[DFT-r2SCAN] Al2 S6 Zn3 [R3]: magnetic moment per atom = 0.00 μ_B/atom
[r2SCAN+rVV10 with HSE06 band edges] RuSe₂ (100) deposited on ZnIn₂Te₄ (100): barrier height for holes going from the film to the substrate = -0.511 eV, barrier height for electrons going from the substrate to the film = -0.730 eV